1. otherwise H-covered Si(001)-2×1 with unrebonded SB steps, reaction SiH2Cl2(g) → SiH2Cl* + Cl* (dissociative adsorption) at two neighbouring atoms of a step's edge (bare Si and bare Si), 4.73 nm² cell: HSE06-D3(BJ)//r²SCAN+rVV10 (remark: not checked against measurements) adsorption energy before reaction, E(adsorbed) − E(separated) -0.53 eV, energy change on going from the separated reactants to the product -2.54 eV
2. H-terminated Si0.5Ge0.5(100)-(2×1) with one H per dimer atom, etch step (*Si)SiF3 + HF(g) → *SiH + SiF4(g) (HF breaking the last Si-Si back bond; once the site has reacted with 2 HF), Si center with initial d(Si–F) = 1.58, 1.59, 1.59 Å and d(Si–Si) = 2.33 Å, breaking the 2.33 Å bond, cell area 1.22 nm²: HSE06-D3(BJ)//r²SCAN+rVV10 (remark: not checked against measurements; one random arrangement of the alloy) E_ads = E(surface + reactant) − E(surface) − E(reactant) -0.23 eV
3. α-cristobalite SiO2(101) with single silanols (one OH per surface Si) at 4.9 per nm², reaction O-AlMe2* + O3 → O-AlMe(CH2-OOOH)* (oxidant's insertion; following O-H* + AlMe3 → O-AlMe2* + CH4; the grafted Al is bonded to one O and one OH of the surface), A = 1.63 nm² per surface cell: r²SCAN+rVV10 (remark: not checked against measurements) adsorption energy before reaction, E(adsorbed) − E(separated) -0.46 eV, energy change on going from the separated reactants to the product -1.93 eV
4. otherwise H-covered Si(001)-2×1, with one C atom just under the site, reaction SiH2Cl2(g) → SiH2Cl* + Cl* (dissociative adsorption) at the two atoms of one dimer (bare Si and bare Si), 2.36 nm² cell: HSE06-D3(BJ)//r²SCAN+rVV10 with a ωB97M-V cluster correction (remark: not checked against measurements) adsorption energy before reaction, E(adsorbed) − E(separated) -0.60 eV, energy change on going from the separated reactants to the product -2.59 eV
5. Ge(100)-(2×1), with one H on each dimer atom, etch step (*Ge)2(*GeH)GeH + HCl(g) → (*Ge)2(*GeH)GeCl + H2(g) (HCl replacing H), 1.28 nm² cell: r²SCAN+rVV10 (remark: not checked against measurements) E_ads = E(surface + reactant) − E(surface) − E(reactant) -0.20 eV, relative energy of the separated products (separated reactants = 0) -0.70 eV, energy of reaction from infinitely separated reactants to surface-bound products prior to desorption -0.74 eV, energy required to desorb the volatile reaction product 0.04 eV
6. amorphous Si3N4 terminated with 4.3 F atoms and 4.3 NH groups per nm², etch step (*N)2SiF2 + COF2(g) → (*N)SiF3 + *N(COF) (COF2 breaking the Si-N back bond; once the site has reacted with 1 HF), central Si with r(Si–F) = 1.58, 1.58 Å and r(Si–N) = 1.72, 1.74 Å before reaction, scissile bond 1.72 Å, A_cell = 1.16 nm²: r²SCAN+rVV10 (remark: not checked against measurements; one patch of a glass that a learned potential made; one site of one small amorphous model; the surface is metastable, as it has a lower form) E_ads = E(surface + reactant) − E(surface) − E(reactant) -0.47 eV, ΔE_rxn (separated reactants → product, best site found) -1.67 eV
7. chlorinated monoclinic HfO2(-111), with 9.2 Cl per nm², ligand transfer Cl* + Zn(C2H5)2 → C2H5* + ZnCl(C2H5), which hands C2H5 to a top Hf atom (originally bonded to 4 O and 3 Cl), 1.31 nm² cell: HSE06-D3(BJ)//r²SCAN+rVV10 (remark: not checked against measurements; includes the strain of a crowded layer) E_ads of the reactant prior to reaction (more negative = stronger binding) -0.68 eV